Simulation summary

Q: What does SevenNet-l3i5 (machine-learned potential) give for SrBa2F6 (P-3m1) (remark: without LO-TO splitting)?
A: The top optical phonon is 303 cm-1.

Q: What does PBE+D3(BJ) give for the zirconium tin sulfide ZrSnS4 (P2/m) (+2% [001] uniaxial strain, lateral dimensions fixed) (remark: without LO-TO splitting)?
A: The top optical phonon is 322 cm-1.